DFT results

According to hybrid DFT (HSE06), a (112̄0)-oriented surface of Au₂Nb (P6/mmm, no. 191) (4.6 Å thin film) (remark: doubtful: it includes the strain energy of another functional's geometry) has a specific surface energy of 1.48 J/m^2.

At the DFT (PBEsol) level, a (010)-oriented surface of BaMg₂S₃ (Immm, no. 71) (5.2 Å thin film) shows an EA of 2.60 eV.

At the DFT (LDA) level, Mg₃S₂Te (Cm, no. 8) shows a m_h* (harmonic average over directions) of 0.558 m0.

At the TASK level, CaRuO4 (I41) shows a maximum local spin moment of 1.134 Bohr magnetons.

According to DFT (r2SCAN), a substitutional Pb impurity at the Sn site in O₃SnSr (R3̄c, no. 167) (sublattice concentration 1/8) has a unit cell dimension a of 5.773 Å, a c of 13.97 Å, a ⟨d⟩ from the doped site to its 6 NNs of 2.146 Å and a volume change per atom of 1.338 %.

At the DFT (r2SCAN) level, a substitutional Rb impurity at the Ba site (site 2 of 2) in Ba₃O₉TiZr₂ (P3̄m1, no. 164) (sublattice concentration 1/9) shows a calculated largest E_g near the Fermi energy of 2.985 eV and a calculated energy of the lowest unoccupied state relative to the highest occupied state of 0.000 eV.

At the DFT (PBEsol) level, a substitutional Ir impurity at the Pt site in C15 EuPt₂ (sublattice concentration 1/16) shows a unit cell dimension a of 7.659 Å, a ⟨d⟩ from the doped site to its 6 NNs of 2.678 Å and a volume change per atom of -0.282 %.

At the TPSS level, a neutral missing As atom (site 3 of 5) in Al₅As₅GaP (Pmm2, no. 25) (24-site supercell) shows a calculated largest E_g near the Fermi energy of 0.676 eV and a calculated energy of the lowest unoccupied state relative to the highest occupied state of 0.000 eV.

According to r2SCAN+rVV10, a neutral O vacancy (4-fold site) in AgPd2AuO4 (P2/m) (24-atom cell) has a calculated largest E_g near the Fermi energy of 0.291 eV and a calculated energy of the lowest unoccupied state relative to the highest occupied state of 0.000 eV.

According to DFT (LDA), a (110) film of CrRh4 (about 13 Å thick ({210} on the underlying cubic axes)) has an electronic density of states near the Fermi level (within about 0.2 eV) of 1.450 states/eV per atom, a spin polarization ratio near the Fermi energy of 5.38 % and a maximum local spin moment of 1.011 Bohr magnetons.

According to AM05, neutral interstitial O in Sc₂Se₃ (P3̄1c, no. 163) (40-atom host supercell, Se-rich regime) (remark: doubtful: it includes the strain energy of another functional's geometry) has a ΔE_f of -1.76 eV.

According to hybrid DFT (HSE06), a film with its surfaces parallel to the (101̄0) planes of Au₃Rh₂Y₃ (≈12-Å-thick layer with the outermost Rh substituted by Pd, indices in the ordered crystal's lattice basis) has a calculated energy gap of 0.00 eV.

At the rev-vdW-DF2 level, MoNbP₃Ta (Amm2, no. 38) shows an electronic density of states near the Fermi level (within about 0.2 eV) of 0.315 states/eV per atom.

According to DFT (PBEsol), I₈Li₄PbSn (P1̄, no. 2) has an excess enthalpy over a mechanical mixture of C2/m Li₂SnI₄ and C2/m Li₂PbI₄ of 0.139 meV/atom.

At the DFT (LDA) level, a (100)-oriented surface of As₄Ga₃In₂Sb (I4̄m2, no. 119) (8.4 Å thin film) (remark: doubtful: it includes the strain energy of another functional's geometry) shows a specific surface energy of 0.64 J/m^2.

According to HSEsol, a (101̄0)-oriented surface of Al₃Cu₂NiY₃ (P6̄2m, no. 189) (12.0 Å thin film) has an electronic density of states near the Fermi level (within about 0.2 eV) of 0.674 states/eV per atom.

At the r2SCAN+rVV10 level, a substitutional Pd impurity at the Fe site in Heusler Co₂FeGe (sublattice concentration 1/8) shows an electronic density of states near the Fermi level (within about 0.4 eV) of 0.317 states/eV per atom, a spin polarization ratio near the Fermi energy of -1.15 %, a total magnetic moment per cell of 44.27 Bohr magnetons and a maximum local spin moment of 3.132 Bohr magnetons.

At the DFT (r2SCAN) level, a (101̄0)-oriented surface of Ga₄Ge₂In₃ (P6̄2m, no. 189) (12.5 Å thin film) shows a mean NN distance of 2.755 Å, a film thickness measured between the outermost atomic centers of 11.31 Å and a shortest interatomic distance d_min of 2.623 Å.

According to DFT (PBEsol), Sr2Pd2Si3Ge3 (C2) has an average volume per atom of 19.1 Å^3/atom.

According to DFT (r2SCAN), a substitutional La impurity at the Nb site in β-CNb₂ (sublattice concentration 1/18) has an energy of substitution of 3.57 eV.

According to r2SCAN+D3(BJ)-ATM, a (100)-oriented surface of CuGaZn₃ (Cmcm, no. 63) (8.6 Å thin film) has an electron work function of 4.62 eV.

At the r2SCAN+D3(BJ) level, a substitutional I impurity at the Te site in PtTe (R3̄m, no. 166) (sublattice concentration 1/26) shows an energy of substitution of 0.34 eV.

At the PET-OMat-S (machine-learned potential) level, ClHg₂N (P6₃/mmc, no. 194) shows an E_f of 0.07 eV per atom.

According to hybrid DFT (HSE06), the (010) surface of Be2CdSe3 (Fdd2) (5.8 Å film) has an EA of 3.04 eV.